Compound & Symmetry & Method & Remark & Energy of mixing from Ca2PbO4 and Ca2SnO4 in the Pbam structure [meV/atom] \\
\hline
monoclinic Ca4SnPbO8 & P2/m, no. 10 & PBEsol & doubtful: it includes the strain energy of another functional's geometry & 3.237 \\